Simulation summary

With r2SCAN with a full core hole, we obtain for an O atom (neighbours Ga at 1.90 Å (which has 4 O), In at 2.20 Å (7 O), In at 2.21 Å (6 O), In at 2.57 Å (6 O); 3.27 Å from the defect) at an O vacancy (charge 0; the missing O was bonded to 2 Ga and 1 Zn; nearest metals Ga at 1.4 Å, Zn at 1.4 Å, Ga at 2.1 Å, Zn at 3.5 Å and Zn at 3.6 Å) in a-InGaZnO$_{4}$ model prepared by cooling at 3 K/ps (1 eV smearing, energy calibration from the experimental ZnO peak position) (remark: such values missed their lab check; a learned potential made the glass) an onset of the O K-edge absorption (where the cross-section reaches 0.25 Mb) of 531.80 eV, a centroid of the O K-edge absorption (over 528 to 548 eV) of 538.12 eV, a peak energy of the O K-edge absorption (1st of 4 peaks) of 533.1 eV, a peak energy of the O K-edge absorption (2nd of 4 peaks) of 536.8 eV, a peak energy of the O K-edge absorption (3rd of 4 peaks) of 538.5 eV and a peak energy of the O K-edge absorption (4th of 4 peaks) of 543.2 eV.